At the r²SCAN+rVV10 level, CaInSb (space group Cmcm) shows a shear modulus of elasticity of 27.6 GPa, a modulus of elasticity in tension of 68.4 GPa, a Poisson's ratio σ of 0.24, a calculated density of 4.99 g/cm³, a bulk modulus of 43.8 GPa and a universal anisotropy index (5G_V/GR + KV/KR − 6) of 0.11.

At the r²SCAN level, Hf2Zr3TiN6 (space group C2/m) shows a shear modulus of elasticity of 162 GPa, a modulus of elasticity in tension of 404 GPa, a Poisson's ratio σ of 0.25, a calculated density of 9.16 g/cm³, a bulk modulus of 268 GPa and a universal anisotropy index (5G_V/GR + KV/KR − 6) of 0.33.

According to r²SCAN, Ni2Si (space group P4/nmm) has a shear modulus of elasticity of 60.6 GPa, a modulus of elasticity in tension of 165 GPa, a Poisson's ratio σ of 0.36, a calculated density of 7.17 g/cm³, a bulk modulus of 202 GPa and a universal anisotropy index (5G_V/GR + KV/KR − 6) of 1.7. Experiment gives Ni2Si (Pnma) a Young's modulus of 160.88 GPa and a density of 7.2 g/cm³ (290 K). Experiment gives Ni2Si (orthorhombic Pbnm, Pnma) a bulk modulus of 147 GPa (x-ray diffraction).

At the r²SCAN level, TbScGe (space group I4/mmm) shows a shear modulus of elasticity of 53.0 GPa, a modulus of elasticity in tension of 129 GPa, a Poisson's ratio σ of 0.22, a calculated density of 6.57 g/cm³, a bulk modulus of 75.9 GPa and a universal anisotropy index (5G_V/GR + KV/KR − 6) of 0.20.